Computed values

1. Al$_{5}$Zn (space group Cmmm): r²SCAN nearest neighbours (Al–Al) 2.80 Å, nearest neighbours (Zn–Al) 2.80 Å
2. InSb$_{2}$Se (space group P2$_{1}$/m): r2SCAN+rVV10 nearest neighbours (In–Se) 2.71 Å, nearest neighbours (Sb–Sb) 2.86 Å
3. InZn$_{2}$Sc$_{3}$ (space group P4/mmm): r²SCAN nearest neighbours (Sc–Zn) 2.85 Å, nearest neighbours (Sc–In) 3.10 Å
4. MgSO$_{3}$ (magnesium sulfite) (space group P2$_{1}$/c): r²SCAN nearest neighbours (S–O) 1.54 Å, nearest neighbours (Mg–O) 2.07 Å